Relaxed structures from a DFT study of these cases:
- C on O's site with added H near the interface of amorphous Al2O3 on amorphous InGaZnO4
- C on O's site near the interface of amorphous Al2O3 on amorphous InGaZnO4

They can include metastable forms and reference structures, such as a clean host or a free molecule. Learned potentials proposed many of the starting structures, and made any amorphous part.

A periodic cell (Al52CGa20HIn20O157Zn20, charge +5), relaxed in r2SCAN:
271
Lattice="11 0 0 0 11 0 0 0 25.6374" pbc="T T T"
Ga 8.289 3.698 0.278
O 7.535 9.427 0.283
O 0.251 9.865 0.255
In 2.556 3.886 0.472
Zn 6.883 0.202 0.633
Zn 3.483 0.559 0.673
O 5.663 7.19 0.755
Ga 5.662 5.255 1.01
In 10.92 6.087 1.031
O 8.986 5.252 1.124
In 3.516 7.425 1.125
In 9.391 9.028 1.053
O 5.771 3.151 1.164
O 1.363 7.651 1.218
O 3.817 5.297 1.409
O 9.084 2.598 1.565
Zn 10.985 2.821 1.611
O 3.277 9.93 1.727
O 0.391 0.898 1.751
O 2.986 2.162 1.762
Zn 1.43 9.6 1.825
O 0.97 4.423 2.122
O 5.844 0.202 2.426
O 9.801 7.462 2.536
O 8.813 10.471 2.531
Ga 5.755 2.046 2.553
O 6.425 5.471 2.753
Zn 8.524 5.809 2.917
Ga 10.379 0.209 3.099
O 4.172 7.694 3.118
Zn 8.844 2.809 3.421
In 4.263 9.861 3.524
Ga 2.844 2.04 3.561
O 0.475 9.653 3.575
Ga 1.631 4.834 3.75
O 7.144 2.082 3.804
Zn 4.969 4.651 3.821
O 4.613 2.646 3.919
In 6.098 7.284 3.906
Ga 10.869 7.873 3.981
In 7.377 10.872 4.127
O 1.136 6.544 4.208
O 9.555 4.352 4.359
O 10.103 1.409 4.457
O 3.013 0.493 4.573
O 1.646 3.08 4.582
O 3.261 5.087 4.649
O 5.997 9.315 4.573
O 8.005 6.798 4.687
Zn 3.07 7.067 4.674
Zn 1.652 10.129 5.064
O 6.248 4.3 5.318
O 3.117 8.905 5.292
Ga 5.955 2.47 5.428
Zn 10.817 3.177 5.439
O 8.752 10.007 5.484
O 5.148 6.782 5.737
In 8.238 4.93 5.845
O 10.614 8.021 5.823
O 6.739 0.91 5.972
In 8.515 8.114 6.34
In 9.848 0.482 6.438
In 2.801 3.919 6.502
Zn 3.265 0.828 6.552
O 4.476 2.521 6.645
In 4.7 8.534 6.682
O 0.789 10.6 6.727
Zn 0.151 6.234 6.835
O 0.791 4.419 6.863
Zn 5.649 5.324 6.988
O 9.918 2.49 7.059
O 9.182 6.25 7.261
Ga 0.463 8.901 7.357
O 6.842 8.657 7.503
O 4.426 10.536 7.476
O 7.406 4.113 7.571
O 1.504 7.445 7.615
In 6.637 10.808 7.71
O 3.865 5.099 7.801
O 2.471 2.055 8.018
O 8.617 0.358 8.178
In 8.123 2.435 8.52
Ga 4.4 2.271 8.58
In 0.22 3.246 8.649
O 10.147 9.043 8.626
O 4.214 8.146 8.71
O 6.135 1.646 8.854
Zn 8.281 5.426 8.921
O 6.188 5.919 8.973
Zn 2.348 7.092 9.252
Ga 4.321 9.882 9.324
Ga 4.561 5.239 9.504
O 0.054 1.357 9.62
O 9.338 3.854 9.611
In 6.577 7.906 9.564
Zn 1.845 0.889 9.688
O 3.835 0.682 9.802
O 6.159 10.029 9.791
O 1.487 4.151 10.029
In 9.646 10.939 10.008
O 4.337 3.454 10.06
O 8.505 7.017 10.138
Ga 10.132 7.92 10.127
O 0.636 6.952 10.446
O 1.76 9.892 10.406
O 8.202 1.425 10.634
O 3.506 6.282 10.589
H 4.086 0.914 10.719
Zn 6.4 0.764 10.76
Ga 2.78 3.351 11.089
O 3.74 9.234 11.11
C 2.452 9.44 11.341
O 9.798 9.351 11.269
In 8.99 3.061 11.62
O 6.095 7.407 11.578
O 2.239 1.653 11.66
In 0.862 5.329 11.708
Ga 4.339 7.365 11.844
Zn 7.891 6.648 12.092
O 5.145 1.223 12.234
O 10.854 3.412 12.38
O 8.154 4.788 12.428
O 2.683 4.429 12.545
O 10.204 0.522 12.869
Ga 0.768 1.483 12.853
Zn 3.535 0.711 13.046
Ga 9.884 9.476 13.138
O 3.38 7.508 13.33
O 8.442 8.087 13.269
Ga 2.166 9.058 13.316
Ga 6.05 2.015 13.637
O 7.869 2.265 13.562
O 0.136 5.681 13.633
O 0.443 8.449 13.595
O 1.948 0.031 13.772
O 5.847 3.858 13.836
Zn 3.995 4.427 13.871
Al 7.71 4.195 14.036
Al 10.932 4.002 14.213
O 6.386 10.299 14.177
O 0.823 2.45 14.382
Ga 7.148 8.692 14.379
Al 0.422 7.047 14.699
In 9.282 1.124 14.863
O 9.3 3.759 14.95
O 9.387 10.021 14.851
O 7.446 5.699 15.02
O 3.092 9.26 15.023
Al 3.674 7.575 15.233
O 5.231 1.525 15.275
O 4.112 5.784 15.324
O 5.692 7.685 15.305
O 1.944 6.813 15.51
O 3.102 3.515 15.645
Al 6.13 0.03 15.734
Al 2.066 10.529 15.669
Al 5.812 5.822 15.819
O 10.144 7.312 15.871
O 0.679 4.334 15.962
Al 1.33 2.565 16.096
Al 2.383 5.153 16.055
Al 8.549 6.559 16.18
O 8.001 8.355 16.243
O 7.731 0.53 16.267
O 2.313 1.126 16.276
Al 9.844 9.076 16.304
O 0.551 9.778 16.29
Al 4.577 2.832 16.389
O 10.495 1.934 16.556
O 5.732 4.179 16.683
Al 9.642 3.557 16.779
O 5.47 9.84 16.85
Al 6.371 8.261 17.015
O 8.863 5.168 17.242
O 3.921 7.727 17.303
O 7.985 2.885 17.394
O 6.667 6.429 17.389
O 2.737 10.261 17.62
Al 7.18 4.414 17.684
O 2.463 5.29 17.809
Al 7.83 1.222 17.874
O 4.301 2.046 17.914
Al 4.149 9.368 17.902
O 1.535 2.666 18.021
Al 1.014 9.672 18.004
Al 2.641 1.155 18.136
O 10.09 9.169 18.318
Al 2.705 6.934 18.362
O 10.305 3.564 18.522
O 1.338 8.037 18.521
Al 10.856 1.826 18.644
O 6.424 0.564 18.692
Al 1.13 4.361 18.665
O 0.862 0.25 18.796
O 9.29 0.853 18.778
O 6.686 8.534 18.755
O 0.096 5.804 18.857
Al 9.429 5.113 19.207
Al 7.174 6.835 19.227
Al 10.685 7.486 19.225
O 8.925 6.924 19.285
O 7.408 4.846 19.381
Al 5.092 1.586 19.487
Al 9.431 10.311 19.609
O 4.5 9.393 19.671
Al 6.332 10.014 19.839
O 3.333 0.956 19.854
O 3.402 6.779 19.968
O 1.859 4.271 20.344
O 0.436 1.929 20.422
O 5.902 6.451 20.417
O 5.96 2.861 20.468
O 7.968 10.182 20.511
Al 0.942 0.207 20.697
Al 6.115 4.676 20.835
Al 4.788 7.814 20.785
O 5.531 0.412 20.915
O 9.726 4.777 20.923
O 2.077 9.799 20.853
O 0.097 7.524 20.955
O 10.441 10.311 21.012
Al 3.738 10.563 20.95
Al 2.91 5.507 21.093
Al 1.265 3.014 21.466
O 6.141 8.847 21.494
O 4.341 4.616 21.686
Al 6.571 1.703 21.825
Al 0.004 5.831 21.796
Al 1.649 8.193 21.768
O 3.563 8.194 22.069
Al 7.568 9.639 22.149
O 8.246 2.349 22.246
O 1.755 6.286 22.174
O 7.173 4.862 22.329
Al 8.874 4.198 22.386
O 0.938 0.478 22.515
O 2.644 2.466 22.511
O 0.334 3.943 22.607
Al 10.579 10.222 22.833
O 3.828 10.945 22.767
Al 4.103 3.372 22.926
O 6.981 0.121 23.044
O 9.036 9.073 22.983
O 5.576 2.404 23.143
O 9.753 5.947 23.09
Al 2.412 0.849 23.3
O 0.75 8.863 23.274
Al 6.567 5.748 23.735
Al 4.105 7.895 23.693
Al 5.316 10.816 23.736
O 5.007 6.434 23.761
Al 9.237 7.462 23.757
Al 8.65 1.667 23.852
O 9.966 0.496 24.192
O 9.289 3.515 24.226
O 7.558 7.152 24.244
Al 0.081 3.873 24.307
O 5.321 9.121 24.284
O 4.03 3.447 24.704
O 2.796 8.045 24.845
O 2.106 0.496 24.963
Al 5.681 2.598 25.018
Al 1.019 8.389 25.001
O 6.683 4.584 25.124
O 7.468 1.922 25.185
O 1.003 5.096 25.165
O 10.256 7.637 25.22
Al 6.499 8.19 25.231
O 5.155 0.779 25.255
O 0.585 2.537 25.352
Al 0.397 0.696 25.486

A periodic cell (Al52CGa20HIn20O157Zn20, charge +5), relaxed in r2SCAN:
271
Lattice="11 0 0 0 11 0 0 0 25.6374" pbc="T T T"
Ga 8.316 3.723 0.27
O 7.541 9.458 0.281
O 0.242 9.914 0.26
In 2.575 3.91 0.519
Zn 3.506 0.573 0.64
Zn 6.922 0.242 0.662
O 5.713 7.205 0.794
Ga 5.684 5.258 1.013
In 9.395 9.057 1.045
O 9.01 5.273 1.119
In 10.964 6.121 1.117
In 3.519 7.444 1.104
O 5.798 3.17 1.167
O 1.371 7.72 1.185
O 3.845 5.331 1.403
O 9.117 2.597 1.531
O 3.102 2.177 1.746
Zn 0.013 2.893 1.654
O 3.27 9.959 1.688
O 0.434 0.958 1.77
Zn 1.425 9.652 1.83
O 0.935 4.477 2.256
O 5.83 0.241 2.436
O 9.772 7.521 2.541
O 8.786 10.544 2.501
Ga 5.664 2.085 2.567
O 6.408 5.437 2.775
Zn 8.544 5.802 2.916
Ga 10.356 0.279 3.065
O 4.194 7.775 3.069
Zn 8.744 2.85 3.344
Ga 2.811 2.029 3.527
In 4.253 9.926 3.481
O 0.445 9.743 3.571
O 7.068 2.15 3.812
Zn 4.892 4.676 3.815
In 6.107 7.321 3.783
O 1.22 6.736 3.942
O 4.568 2.658 3.983
Ga 1.425 4.881 4.01
Ga 10.883 7.959 3.951
In 7.378 10.963 4.126
O 9.415 4.384 4.297
O 9.999 1.44 4.444
O 3.017 0.477 4.547
O 1.607 2.961 4.509
O 7.965 6.832 4.649
Zn 3.087 7.081 4.585
O 5.998 9.37 4.554
O 3.208 5.092 4.662
Zn 1.647 10.132 5.069
Zn 10.759 3.15 5.328
O 3.072 8.89 5.284
O 6.119 4.351 5.404
Ga 5.896 2.504 5.481
O 8.744 10.058 5.476
O 5.116 6.872 5.625
In 8.137 4.948 5.816
O 10.624 8.055 5.814
O 6.81 1.008 6.003
O 0.791 4.765 6.004
In 8.496 8.145 6.253
In 9.881 0.517 6.417
In 2.721 3.941 6.47
In 4.829 8.721 6.457
Zn 3.112 0.912 6.56
O 4.441 2.55 6.772
Zn 0.005 6.264 6.778
O 0.789 10.571 6.763
Zn 5.476 5.485 6.918
O 10.024 2.54 7.055
O 9.083 6.289 7.22
O 4.488 10.644 7.301
Ga 0.384 8.905 7.416
O 6.874 8.696 7.454
O 7.471 4.061 7.568
O 2.059 2.293 7.65
In 6.703 10.833 7.694
O 3.647 5.304 7.801
O 1.135 7.356 7.965
O 8.681 0.4 8.17
In 8.175 2.434 8.536
O 4.292 8.258 8.505
Ga 4.497 2.127 8.602
In 0.287 3.026 8.688
Zn 2.804 7.008 8.673
O 10.029 9.069 8.655
O 6.102 5.895 8.825
O 6.222 1.612 8.893
Zn 8.273 5.378 8.863
Ga 4.285 10.001 9.18
O 3.654 0.715 9.516
Ga 4.54 5.177 9.473
In 6.483 7.896 9.46
O 9.413 3.823 9.632
O 0.074 1.24 9.742
O 6.112 10.035 9.731
Zn 1.82 0.698 9.866
O 4.339 3.413 9.963
O 1.506 4.079 10.019
O 8.399 6.952 10.077
Ga 9.945 7.932 10.101
In 9.566 10.923 10.056
O 3.47 6.316 10.45
O 1.634 9.765 10.471
O 8.166 1.404 10.678
Zn 6.304 0.755 10.77
Ga 2.844 3.237 11.049
O 0.302 7.034 11.029
O 3.709 9.204 10.974
O 9.646 9.323 11.295
C 2.451 9.359 11.323
O 6.051 7.338 11.465
In 8.972 3.038 11.641
O 2.228 1.609 11.691
In 0.895 5.129 11.729
Ga 4.293 7.337 11.754
H 0.368 7.555 11.867
Zn 7.819 6.619 12.068
O 5.202 1.238 12.287
O 10.844 3.337 12.419
O 8.157 4.771 12.448
O 2.802 4.376 12.465
O 10.223 0.452 12.913
Zn 3.561 0.659 12.905
Ga 0.781 1.419 12.906
Ga 9.855 9.44 13.154
O 3.434 7.487 13.304
O 8.423 8.02 13.284
Ga 2.227 9.036 13.321
O 0.466 8.369 13.492
O 7.919 2.241 13.618
O 0.227 5.611 13.649
Ga 6.096 1.969 13.702
O 1.999 10.989 13.762
O 5.885 3.818 13.88
Zn 4.029 4.367 13.883
Al 7.731 4.174 14.066
O 6.437 10.278 14.223
Al 10.95 3.963 14.264
O 0.86 2.423 14.405
Ga 7.165 8.655 14.418
Al 0.464 7.004 14.687
In 9.301 1.068 14.903
O 9.403 9.956 14.872
O 9.322 3.781 14.985
O 7.457 5.675 15.046
O 3.118 9.219 15.027
Al 3.716 7.542 15.232
O 4.139 5.751 15.32
O 5.712 7.656 15.332
O 5.303 1.503 15.351
O 1.981 6.792 15.503
O 3.136 3.487 15.655
Al 2.111 10.502 15.68
Al 6.176 -0.001 15.786
O 10.18 7.279 15.847
Al 5.829 5.791 15.851
O 0.717 4.308 15.986
Al 1.358 2.542 16.122
Al 2.418 5.129 16.064
Al 8.591 6.52 16.175
O 7.786 0.474 16.32
O 2.331 1.1 16.292
O 8.031 8.302 16.274
Al 9.873 9.033 16.331
O 0.584 9.742 16.284
Al 4.606 2.807 16.421
O 10.506 1.918 16.563
O 5.743 4.161 16.722
Al 9.646 3.535 16.807
O 5.501 9.802 16.876
Al 6.398 8.221 17.049
O 8.88 5.155 17.269
O 3.943 7.7 17.315
O 7.993 2.869 17.411
O 6.665 6.397 17.43
O 2.764 10.233 17.622
Al 7.195 4.406 17.718
O 2.489 5.272 17.817
Al 7.853 1.209 17.909
O 4.304 2.031 17.944
Al 4.173 9.339 17.918
O 1.553 2.647 18.035
Al 1.039 9.653 18.008
Al 2.657 1.131 18.156
O 10.114 9.153 18.32
Al 2.729 6.915 18.376
O 10.322 3.546 18.539
O 1.359 8.018 18.529
O 6.436 0.553 18.704
Al 10.88 1.814 18.67
Al 1.155 4.348 18.674
O 0.889 0.235 18.799
O 9.317 0.845 18.805
O 6.721 8.515 18.78
O 0.117 5.786 18.862
Al 9.454 5.097 19.237
Al 10.713 7.465 19.247
Al 7.204 6.818 19.256
O 8.954 6.909 19.316
O 7.442 4.827 19.414
Al 5.101 1.569 19.51
Al 9.454 10.295 19.622
O 4.525 9.376 19.682
O 3.342 0.929 19.875
Al 6.354 10 19.856
O 3.428 6.767 19.978
O 0.467 1.923 20.435
O 1.881 4.269 20.355
O 5.923 6.436 20.434
O 5.97 2.851 20.481
O 7.991 10.178 20.523
Al 0.974 0.197 20.705
Al 4.815 7.802 20.795
O 5.547 0.399 20.928
Al 6.128 4.663 20.857
O 2.096 9.781 20.86
O 9.766 4.758 20.951
O 0.127 7.507 20.971
O 10.47 10.301 21.018
Al 3.759 10.537 20.973
Al 2.933 5.503 21.109
Al 1.29 3.013 21.483
O 6.17 8.836 21.504
O 4.363 4.617 21.706
Al 6.586 1.697 21.842
Al 0.042 5.818 21.828
Al 1.67 8.189 21.788
O 3.594 8.204 22.07
O 1.793 6.293 22.195
Al 7.591 9.639 22.164
O 8.257 2.359 22.252
O 7.189 4.872 22.343
Al 8.881 4.206 22.403
O 0.965 0.475 22.515
O 2.676 2.458 22.51
O 0.409 3.973 22.64
Al 10.601 10.231 22.845
O 3.849 10.937 22.785
Al 4.117 3.376 22.949
O 6.998 0.125 23.045
O 9.061 9.083 22.997
O 9.779 5.952 23.109
O 5.591 2.409 23.153
Al 2.434 0.851 23.303
O 0.767 8.869 23.285
Al 6.587 5.766 23.746
Al 4.128 7.908 23.696
O 5.026 6.446 23.787
Al 9.265 7.47 23.777
Al 5.341 10.82 23.752
Al 8.676 1.69 23.858
O 9.992 0.527 24.187
O 9.319 3.533 24.218
O 7.578 7.17 24.248
Al 0.109 3.918 24.337
O 5.343 9.126 24.294
O 4.041 3.457 24.722
O 2.813 8.066 24.832
O 2.108 0.524 24.963
Al 5.699 2.61 25.026
Al 1.028 8.412 25.02
O 6.708 4.598 25.126
O 7.488 1.943 25.181
O 1.027 5.123 25.232
O 10.271 7.654 25.239
Al 6.521 8.203 25.245
O 5.187 0.79 25.26
O 0.603 2.578 25.381
Al 0.408 0.742 25.499

A periodic cell (Al52CGa20HIn20O157Zn20, charge +5), relaxed in r2SCAN:
271
Lattice="11 0 0 0 11 0 0 0 25.6374" pbc="T T T"
Ga 8.316 3.735 0.278
O 7.542 9.458 0.295
O 0.247 9.915 0.27
In 2.578 3.913 0.528
Zn 6.921 0.245 0.663
Zn 3.506 0.573 0.651
O 5.712 7.207 0.8
Ga 5.684 5.259 1.022
O 9.014 5.285 1.13
In 10.971 6.125 1.13
In 3.523 7.45 1.114
In 9.399 9.06 1.057
O 5.796 3.172 1.172
O 1.377 7.721 1.194
O 3.845 5.335 1.41
O 9.12 2.608 1.534
Zn 0.017 2.897 1.66
O 3.278 9.955 1.694
O 0.44 0.963 1.778
O 3.108 2.178 1.759
Zn 1.431 9.65 1.841
O 0.943 4.478 2.273
O 5.837 0.247 2.442
O 8.805 10.551 2.508
Ga 5.671 2.09 2.574
O 9.794 7.531 2.557
O 6.412 5.436 2.782
Zn 8.56 5.812 2.929
Ga 10.376 0.278 3.083
O 4.202 7.772 3.083
Zn 8.756 2.858 3.349
Ga 2.823 2.032 3.54
In 4.264 9.925 3.487
O 0.474 9.753 3.593
O 7.081 2.155 3.813
Zn 4.899 4.684 3.834
In 6.119 7.316 3.79
O 4.58 2.661 3.998
Ga 1.442 4.885 4.024
O 1.231 6.739 3.969
Ga 10.9 7.971 3.975
In 7.393 10.971 4.128
O 9.427 4.39 4.306
O 10.021 1.451 4.453
O 1.631 2.966 4.536
O 6.02 9.37 4.547
O 3.035 0.48 4.558
Zn 3.102 7.087 4.611
O 3.219 5.099 4.689
O 7.985 6.839 4.65
Zn 1.673 10.128 5.11
Zn 10.768 3.158 5.33
O 3.108 8.894 5.308
O 6.139 4.358 5.407
Ga 5.918 2.518 5.484
O 8.765 10.075 5.468
O 5.149 6.866 5.646
In 8.155 4.962 5.828
O 10.652 8.082 5.841
O 6.822 1.021 6.01
O 0.796 4.76 6.032
In 8.533 8.158 6.251
In 9.915 0.517 6.423
Zn 3.195 0.946 6.549
In 2.719 3.944 6.501
In 4.896 8.732 6.45
O 4.457 2.587 6.802
Zn 0.013 6.281 6.776
O 0.804 10.574 6.791
Zn 5.509 5.473 6.95
O 10.024 2.558 7.06
O 9.093 6.3 7.233
O 4.526 10.659 7.274
O 6.923 8.717 7.448
Ga 0.442 8.92 7.501
O 7.471 4.079 7.579
O 2.033 2.266 7.684
In 6.752 10.848 7.704
O 3.668 5.31 7.81
O 1.177 7.332 7.938
O 8.734 0.385 8.179
In 8.237 2.443 8.52
Zn 2.889 7.064 8.547
O 4.402 8.275 8.518
Ga 4.623 2.235 8.643
In 0.252 3.098 8.708
O 10.085 9.036 8.735
O 6.315 1.657 8.898
Zn 8.245 5.403 8.879
O 6.093 5.908 8.865
Ga 4.285 10.072 9.122
O 2.144 9.72 9.441
O 3.773 0.837 9.508
Zn 1.896 0.865 9.474
Ga 4.51 5.252 9.524
In 6.479 7.933 9.463
O 9.407 3.856 9.639
O 0.113 1.246 9.706
O 6.126 10.073 9.71
O 4.341 3.489 10.007
O 1.502 4.145 10.01
O 8.36 6.967 10.104
In 9.64 10.895 10.077
Ga 9.966 7.864 10.167
O 3.397 6.418 10.436
O 8.246 1.385 10.681
H 0.067 6.744 10.701
C 2.39 9.361 10.653
Zn 6.387 0.752 10.764
Ga 2.806 3.246 11.049
O 3.666 9.362 11.01
O 9.653 9.271 11.319
O 5.993 7.396 11.474
O 1.512 9.059 11.48
O 2.221 1.583 11.602
In 8.977 3.047 11.649
In 0.877 5.223 11.713
Ga 4.232 7.449 11.726
Zn 7.752 6.619 12.075
O 5.258 1.225 12.246
O 10.854 3.399 12.381
O 8.114 4.768 12.439
O 2.768 4.407 12.454
Zn 3.598 0.539 12.658
O 10.251 0.416 12.9
Ga 0.836 1.334 12.87
Ga 9.858 9.383 13.172
O 3.354 7.578 13.272
O 8.392 7.993 13.296
Ga 2.119 9.002 13.416
O 7.915 2.229 13.615
O 0.204 5.634 13.63
O 2.073 10.909 13.634
Ga 6.086 1.943 13.703
O 0.403 8.393 13.701
O 5.87 3.795 13.886
Zn 4.017 4.336 13.859
Al 7.717 4.166 14.062
Al 10.951 3.944 14.207
O 6.406 10.277 14.229
O 0.839 2.372 14.358
Ga 7.158 8.667 14.428
Al 0.422 6.97 14.756
In 9.303 1.053 14.878
O 9.359 9.947 14.868
O 9.325 3.781 14.961
O 7.441 5.662 15.051
O 3.094 9.202 15.096
O 4.128 5.752 15.278
Al 3.7 7.541 15.26
O 5.689 7.656 15.338
O 5.316 1.504 15.367
O 1.971 6.774 15.519
O 3.139 3.474 15.635
Al 5.813 5.787 15.838
Al 2.119 10.476 15.75
Al 6.168 10.995 15.796
O 0.728 4.294 15.923
O 10.148 7.257 15.924
Al 2.419 5.108 16.048
Al 1.338 2.526 16.085
Al 8.54 6.519 16.216
O 7.786 0.454 16.321
O 2.326 1.096 16.274
O 8.004 8.315 16.277
Al 9.849 9.034 16.33
O 0.553 9.77 16.31
Al 4.603 2.801 16.416
O 10.498 1.915 16.542
O 5.716 4.173 16.734
Al 9.624 3.521 16.786
O 5.478 9.803 16.887
Al 6.374 8.224 17.051
O 8.864 5.131 17.272
O 3.937 7.687 17.326
O 7.973 2.855 17.395
O 6.681 6.401 17.416
O 2.742 10.233 17.635
Al 7.18 4.39 17.718
O 2.477 5.256 17.804
Al 7.845 1.197 17.903
O 4.293 2.03 17.944
Al 4.152 9.332 17.927
O 1.539 2.642 18.017
Al 1.006 9.651 18.033
Al 2.647 1.14 18.157
O 10.102 9.152 18.343
Al 2.71 6.899 18.373
O 10.312 3.539 18.523
O 1.347 8.011 18.523
O 6.427 0.549 18.706
Al 10.87 1.813 18.67
Al 1.15 4.337 18.675
O 0.877 0.24 18.81
O 9.308 0.846 18.807
O 6.702 8.508 18.785
O 0.113 5.776 18.868
Al 9.445 5.085 19.227
Al 10.7 7.457 19.243
Al 7.193 6.812 19.256
O 8.944 6.896 19.301
O 7.425 4.819 19.413
Al 5.093 1.567 19.512
Al 9.444 10.3 19.635
O 4.51 9.373 19.688
O 3.331 0.931 19.876
Al 6.341 9.996 19.859
O 3.414 6.76 19.976
O 0.458 1.93 20.437
O 1.88 4.261 20.353
O 5.912 6.431 20.432
O 5.962 2.846 20.487
O 7.979 10.175 20.527
Al 0.963 0.204 20.714
Al 4.803 7.798 20.795
O 5.535 0.395 20.929
Al 6.119 4.659 20.86
O 9.755 4.755 20.947
O 2.083 9.783 20.863
O 0.112 7.511 20.969
O 10.458 10.313 21.031
Al 3.748 10.539 20.976
Al 2.923 5.5 21.111
Al 1.284 3.014 21.49
O 6.159 8.831 21.506
O 4.354 4.617 21.71
Al 6.579 1.692 21.849
Al 0.027 5.821 21.824
Al 1.658 8.189 21.79
O 3.582 8.197 22.073
O 1.778 6.292 22.191
Al 7.58 9.634 22.17
O 8.252 2.359 22.261
O 7.181 4.872 22.346
Al 8.875 4.207 22.404
O 0.96 0.481 22.523
O 2.67 2.462 22.519
O 0.398 3.974 22.642
O 3.84 10.935 22.789
Al 10.594 10.236 22.855
O 6.984 0.121 23.045
Al 4.113 3.378 22.956
O 9.053 9.086 23.005
O 9.768 5.956 23.107
O 5.586 2.41 23.159
Al 2.43 0.854 23.311
O 0.76 8.871 23.29
Al 4.124 7.906 23.699
Al 6.585 5.768 23.751
O 5.021 6.444 23.79
Al 9.262 7.473 23.785
Al 5.332 10.818 23.757
Al 8.681 1.7 23.87
O 9.99 0.53 24.199
O 9.318 3.538 24.226
Al 0.109 3.921 24.342
O 7.575 7.172 24.254
O 5.34 9.124 24.299
O 4.04 3.458 24.73
O 2.812 8.066 24.837
O 2.109 0.527 24.971
Al 5.697 2.609 25.032
Al 1.028 8.414 25.026
O 6.71 4.604 25.134
O 7.486 1.944 25.188
O 1.026 5.124 25.241
O 10.271 7.656 25.246
O 5.184 0.789 25.265
Al 6.521 8.206 25.253
O 0.604 2.581 25.386
Al 0.409 0.744 25.51
